Simulation summary

Formula & Space group & Theory & Calculated band gap [eV] \\
\hline
In2TiS3 & P21/m & DFT-HSE06 & 0.00 \\